Calculated properties

We ran MS-B86bl on a neutral Se vacancy (V_{Se}) (site 2 of 2) in S2 Se3 Te1 Zn6 in P-4m2 (24-atom cell, from the pure elements) (remark: doubtful: it includes the strain energy of another functional's geometry) and found that its formation energy is 3.28 eV.

When a neutral Si vacancy (V_{Si}) (site 2 of 2) in Mg1 O4 Si1 Zn1 in Cm (28-atom cell, from the pure elements) is calculated with r2SCAN meta-GGA, the formation energy is 12.40 eV.

We ran rev-vdW-DF2 on a neutral Cu-on-Sn antisite (site 2 of 2) in Au4CuSn3 in P-6m2 (32-atom cell, from the pure elements) (remark: doubtful: it includes the strain energy of another functional's geometry) and found that its formation energy is 0.49 eV.

We ran DFT-LDA on a neutral Au vacancy in AuCu3 in P63/mmc (24-atom cell, Au-rich) (remark: doubtful: it includes the strain energy of another functional's geometry) and found that its formation energy is 2.56 eV.

We ran PET-OMat-S (machine-learned potential) on a neutral I vacancy (V_{I}) (site 1 of 3) in I5 In4 Tl1 in Immm (30-atom cell, from the pure elements) and found that its formation energy is 2.07 eV.

When a neutral Cu vacancy (V_{Cu}) (13-fold site) in Au4 Cu3 in I4/mmm (35-atom cell, Cu-rich) is calculated with PET-OMAD-S (machine-learned potential), the formation energy is 0.69 eV.

When a neutral P-on-Au antisite in La2Pd3AuP4 in P-4m2 (40-atom cell, from the pure elements) is calculated with rev-vdW-DF2 (remark: doubtful: it includes the strain energy of another functional's geometry), the formation energy is 0.99 eV.

When a neutral In vacancy (V_{In}) in As1 In1 in P42/mnm (32-atom cell, In-rich) is calculated with HSE06 hybrid DFT (remark: doubtful: it includes the strain energy of another functional's geometry), the formation energy is 4.46 eV.

When a neutral In-on-Rh antisite in Zr2Rh2In in P4/mbm (30-atom cell, from the pure elements) is calculated with BEEF-vdW (remark: doubtful: it includes the strain energy of another functional's geometry), the formation energy is 1.75 eV.

When a neutral Ta-on-Nb antisite (site 2 of 6) in Ta2Nb6AsP7 in Pm (32-atom cell, from the pure elements) is calculated with HSE06 hybrid DFT (remark: doubtful: it includes the strain energy of another functional's geometry), the formation energy is 0.17 eV.

When neutral antisite Co on the B sublattice (Co_{B}) in B2 Co3 Mn1 in Fmm2 (36-atom cell, from the pure elements) is calculated with r2SCAN meta-GGA (remark: doubtful), the formation energy is 2.50 eV.

When a neutral Zr-on-Zn antisite in Zr2AgZn6 in P6/mmm (27-atom cell, from the pure elements) is calculated with optB88-vdW (remark: doubtful: it includes the strain energy of another functional's geometry), the formation energy is 1.12 eV.

When a neutral F vacancy (V_{F}) (site 2 of 2) in Ag1 F6 Pd1 Rb2 in I4/mmm (30-atom cell, from the pure elements) is calculated with SG4 (remark: doubtful: it includes the strain energy of another functional's geometry), the formation energy is 2.61 eV.

We ran WC on a neutral Cl vacancy in CsInVCl6 in P312 (27-atom cell, from the pure elements) (remark: not the ground state) and found that its formation energy is 2.69 eV.

When a neutral Pd vacancy (V_{Pd}) (site 2 of 5) in Pd14 Sc1 Zn1 in P4/mmm (32-atom cell, from the pure elements) is calculated with r2SCAN meta-GGA, the formation energy is 1.04 eV.

We ran PET-OMat-S (machine-learned potential) on a neutral Ag vacancy in Ag2ZnSnS2Te2 in Fmm2 (32-atom cell, from the pure elements) and found that its formation energy is 0.15 eV.

We ran r2SCAN meta-GGA on a neutral Al-on-Y antisite (12-fold site) in Y3Co2Al9 in C2/m (28-atom cell, from the pure elements) and found that its formation energy is 2.89 eV.

We ran MACE-MPA-0 (machine-learned potential) on neutral antisite Zn on the Hg sublattice (Zn_{Hg}) in Hg1 S2 Se1 Zn2 in R3m (24-atom cell, from the pure elements) and found that its formation energy is -1.25 eV.

When a neutral S vacancy (V_{S}) in Al2 S3 in R-3 (70-atom cell, Al-rich) is calculated with PET-OMAD-S (machine-learned potential), the formation energy is 2.07 eV.

We ran DFT (PBEsol) on a neutral Hf vacancy (V_{Hf}) in Hf2 Mg3 in R-3m (35-atom cell, Mg-rich) and found that its formation energy is 2.44 eV.

When a neutral Ta vacancy (site 2 of 2) in TaNbP2 in C2 (36-atom cell, from the pure elements) is calculated with PET-OMat-S (machine-learned potential), the formation energy is 3.69 eV.

We ran r2SCAN meta-GGA on a neutral Pt vacancy (site 2 of 5) in Pt5Cu6 in P1 (33-atom cell, Pt-rich) and found that its formation energy is 1.33 eV.

When a neutral Sn vacancy (V_{Sn}) in In2 Sn1 Ti5 in I4/mmm (40-atom cell, from the pure elements) is calculated with vdW-DF3-opt1 (remark: doubtful: it includes the strain energy of another functional's geometry), the formation energy is 4.51 eV.

When neutral antisite Pd on the Y sublattice (Pd_{Y}) in Al5 Pd1 Y3 in P31m (27-atom cell, from the pure elements) is calculated with PET-OMat-S (machine-learned potential), the formation energy is 1.22 eV.